r2SCAN gives S substituting for Al at the Σ7 (321)[-111] symmetric tilt grain boundary in CsCl-type RuAl (substituting for Al 2.2 Å from the boundary plane, one solute atom per 1.00 nm²) (remark: not checked against measurements) a segregation energy E_seg (zero: solute substituting in bulk RuAl, negative: bound) of -0.58 eV.